Simulation summary

r²SCAN run on a-InZnO (In:Zn = 1:3), O atom (bonded to 1 In and 3 Zn; to 1 In and 4 Zn without the defect; 3.22 Å from the defect) at an O vacancy (charge 0; the missing O was bonded to 2 In and 2 Zn; nearest metals In at 1.4 Å, Zn at 2.1 Å, In at 2.7 Å, Zn at 3.2 Å and Zn at 3.3 Å) (remark: not checked against measurements; a learned potential made the glass; includes a lasting rearrangement of the glass; with the core hole its sign may differ) finished: ΔE_B(O 1s, initial state) with respect to the pristine-film O average = 0.05 eV, initial-state chemical shift of the O 1s XPS binding energy from the same atom's defect-free value = -0.07 eV
r²SCAN run on a-Ga₂O₃, O atom (neighbours Ga at 1.86 Å (which has 5 O), Ga at 1.87 Å (4 O), Ga at 1.90 Å (4 O); 2.38 Å from the defect) at an O vacancy holding one H (charge +1; as H on metal; the missing O was bonded to 4 Ga; nearest metals Ga at 1.8 Å, Ga at 2.1 Å, Ga at 2.2 Å, Ga at 2.3 Å and Ga at 3.4 Å) (remark: not checked against measurements; a learned potential made the glass; without the cell's charged background, about 0.2 eV higher per unit of positive charge; with the core hole its sign may differ) finished: ΔE_B(O 1s, initial state) with respect to the pristine-film O average = 0.57 eV, initial-state chemical shift of the O 1s XPS binding energy from the same atom's defect-free value = 0.77 eV
r²SCAN run on In-Ga-Zn oxide (amorphous, 2:3:1 metal atomic ratio), O atom (bonded to 2 In and 1 Ga; 3.88 Å from the defect) at interstitial H (charge -1; as a hydroxyl; nearest metals Ga at 2.3 Å, Ga at 2.4 Å, Ga at 2.5 Å, In at 2.5 Å and In at 2.8 Å) (remark: not checked against measurements; a learned potential made the glass; it may ionize in a larger cell; metals trap two of the electrons, and in HSE06 such forms are almost never as stable as charge +1; without the cell's charged background, about 0.2 eV higher per unit of positive charge; with the core hole its sign may differ) finished: ΔE_B(O 1s, initial state) with respect to the pristine-film O average = 0.04 eV, initial-state chemical shift of the O 1s XPS binding energy from the same atom's defect-free value = 0.18 eV
r²SCAN run on amorphous InGaZnO₄ generated with a cooling rate of 3 K/ps, O atom (bonded to 1 In and 2 Ga; 1.84 Å from the defect) at interstitial H (charge +1; as a hydroxyl; nearest metals Ga at 2.3 Å, Ga at 2.4 Å, In at 2.6 Å, Ga at 3.0 Å and Ga at 3.0 Å) (remark: not checked against measurements; a learned potential made the glass; without the cell's charged background, about 0.2 eV higher per unit of positive charge; with the core hole its sign may differ) finished: ΔE_B(O 1s, initial state) with respect to the pristine-film O average = 0.61 eV, initial-state chemical shift of the O 1s XPS binding energy from the same atom's defect-free value = 0.49 eV
r²SCAN run on In-Ga-Zn oxide (amorphous, 5:1:6 metal atomic ratio), O atom (bonded to 2 In and 2 Zn; 2.78 Å from the defect) at an O vacancy (charge 0; the missing O was bonded to 4 In; nearest metals In at 1.5 Å, In at 2.1 Å, In at 2.2 Å, In at 2.6 Å and Zn at 3.7 Å) (remark: not checked against measurements; a learned potential made the glass; with the core hole its sign may differ) finished: ΔE_B(O 1s, initial state) with respect to the pristine-film O average = 0.57 eV, initial-state chemical shift of the O 1s XPS binding energy from the same atom's defect-free value = 0.47 eV
r²SCAN run on In-Ga-Zn oxide (amorphous, 3:1:2 metal atomic ratio), O atom (bonded to 3 In and 1 Zn; 2.48 Å from the defect) at an O vacancy holding two H (charge 0; as two H on metals; the missing O was bonded to 2 In and 1 Ga; nearest metals Ga at 1.8 Å, In at 2.1 Å, In at 2.4 Å, Ga at 3.4 Å and Zn at 3.5 Å) (remark: not checked against measurements; a learned potential made the glass; with the core hole its sign may differ) finished: ΔE_B(O 1s, initial state) with respect to the pristine-film O average = -0.14 eV, initial-state chemical shift of the O 1s XPS binding energy from the same atom's defect-free value = 0.37 eV
r²SCAN run on In-Ga-Zn oxide (amorphous, 2:1:1 metal atomic ratio), O atom (bonded to 3 In and 1 Zn; 3.15 Å from the defect) at an O vacancy (charge +2; the missing O was bonded to 1 In and 2 Ga; nearest metals In at 2.1 Å, Ga at 2.6 Å, Ga at 2.7 Å, Zn at 3.2 Å and In at 3.3 Å) (remark: not checked against measurements; a learned potential made the glass; without the cell's charged background, about 0.2 eV higher per unit of positive charge; with the core hole its sign may differ) finished: ΔE_B(O 1s, initial state) with respect to the pristine-film O average = 0.28 eV, initial-state chemical shift of the O 1s XPS binding energy from the same atom's defect-free value = 0.13 eV
r²SCAN run on amorphous Ga-Zn oxide (Ga:Zn = 5:1), O atom (bonded to 2 Ga and 1 Zn; 2.70 Å from the defect) at interstitial H (charge -1; as H on metal; nearest metals Ga at 1.6 Å, Ga at 2.5 Å, Ga at 2.8 Å, Ga at 3.0 Å and Ga at 3.3 Å) (remark: not checked against measurements; a learned potential made the glass; usually not the lowest form at this charge; without the cell's charged background, about 0.2 eV higher per unit of positive charge; with the core hole its sign may differ) finished: ΔE_B(O 1s, initial state) with respect to the pristine-film O average = -0.40 eV, initial-state chemical shift of the O 1s XPS binding energy from the same atom's defect-free value = 0.07 eV
r²SCAN run on a-GaZnO (Ga:Zn = 1:5), O atom (bonded to 1 Ga and 2 Zn; 1.59 Å from the defect) at interstitial H (charge -1; as a hydroxyl; nearest metals Zn at 2.2 Å, Ga at 2.3 Å, Zn at 2.5 Å, Zn at 2.6 Å and Zn at 2.7 Å) (remark: not checked against measurements; a learned potential made the glass; metals trap two of the electrons, and in HSE06 such forms are almost never as stable as charge +1; includes a lasting rearrangement of the glass; without the cell's charged background, about 0.2 eV higher per unit of positive charge; with the core hole its sign may differ) finished: ΔE_B(O 1s, initial state) with respect to the pristine-film O average = -0.22 eV, initial-state chemical shift of the O 1s XPS binding energy from the same atom's defect-free value = 0.27 eV
r²SCAN run on amorphous In-Ga-Zn oxide (In:Ga:Zn = 4:2:3), O atom (bonded to 1 In, 1 Ga and 2 Zn; 3.56 Å from the defect) at interstitial H (charge -1; as a hydroxyl; nearest metals Ga at 2.4 Å, Zn at 2.6 Å, Zn at 2.8 Å, In at 2.9 Å and Ga at 3.0 Å) (remark: not checked against measurements; a learned potential made the glass; metals trap two of the electrons, and in HSE06 such forms are almost never as stable as charge +1; without the cell's charged background, about 0.2 eV higher per unit of positive charge; with the core hole its sign may differ) finished: ΔE_B(O 1s, initial state) with respect to the pristine-film O average = 0.07 eV, initial-state chemical shift of the O 1s XPS binding energy from the same atom's defect-free value = -0.39 eV
r²SCAN run on In-Ga-Zn oxide (amorphous, 2:1:2 metal atomic ratio), O atom (bonded to 2 In and 2 Zn; 2.88 Å from the defect) at an O vacancy holding one H (charge +1; as H on metal; the missing O was bonded to 3 In and 1 Ga; nearest metals Ga at 1.8 Å, In at 2.4 Å, In at 2.5 Å, In at 2.5 Å and Ga at 3.6 Å) (remark: not checked against measurements; a learned potential made the glass; without the cell's charged background, about 0.2 eV higher per unit of positive charge; with the core hole its sign may differ) finished: ΔE_B(O 1s, initial state) with respect to the pristine-film O average = 0.23 eV, initial-state chemical shift of the O 1s XPS binding energy from the same atom's defect-free value = 0.08 eV
r²SCAN run on a-GaZnO (Ga:Zn = 2:1), O atom (bonded to 2 Ga and 1 Zn; 2.96 Å from the defect) at an O vacancy holding one H (charge -1; as H on metal; the missing O was bonded to 3 Ga; nearest metals Ga at 1.9 Å, Ga at 1.9 Å, Ga at 2.3 Å, Zn at 3.2 Å and Ga at 3.3 Å) (remark: not checked against measurements; a learned potential made the glass; metals trap two of the electrons, and in HSE06 such forms are almost never as stable as charge +1; without the cell's charged background, about 0.2 eV higher per unit of positive charge; with the core hole its sign may differ) finished: ΔE_B(O 1s, initial state) with respect to the pristine-film O average = 0.21 eV, initial-state chemical shift of the O 1s XPS binding energy from the same atom's defect-free value = 0.21 eV